crystal & system & theory & remark & result \\
\hline
gaseous Pd(CO)3 & name: tricarbonylpalladium & binary-encounter-Bethe (BEB) theory on Hartree-Fock orbitals with an ωB97M-V threshold & not checked against measurements; Hartree-Fock's electronic state may differ from DFT's & Maxwellian electron-impact ionization rate coefficient at Te = 2 eV 3.4e-16 m³/s; Maxwellian electron-impact ionization rate coefficient at Te = 3 eV 2.4e-15 m³/s; Maxwellian electron-impact ionization rate coefficient at Te = 5 eV 1.5e-14 m³/s; Maxwellian electron-impact ionization rate coefficient at Te = 10 eV 7.7e-14 m³/s \\
diamond cubic silicon & In_Si-v_Si, charge -2, spin 1/2, about C2h symmetry, nucleus: Si with 4 Si at 2.35 to 2.36 Å, 3.91 Å from the atom with the most spin, mean of 4 alike & r²SCAN on HSE06 geometries & - & net spin within the atom's Voronoi cell 0.015 electrons \\
wurtzite Al0.75Sc0.25N with 8.33% B on the cation sublattice & (0001) film, εxx = εyy = -1%, single SQS cell (Al32Sc12B4N48) & PBEsol & not checked against measurements & stiffened longitudinal acoustic velocity along c 9.20 km s⁻¹ \\
the gas-phase reaction Ru(CO)4 → Ru(CO)3 + CO & - & a collision-limit estimate on ωB97M(2)//PBE0-D3(BJ) & not checked against measurements & common logarithm of an upper bound on the high-pressure-limit rate constant in s⁻¹ at 200 °C -0.9; common logarithm of an upper bound on the high-pressure-limit rate constant in s⁻¹ at 300 °C 2.4; common logarithm of an upper bound on the high-pressure-limit rate constant in s⁻¹ at 400 °C 4.8 \\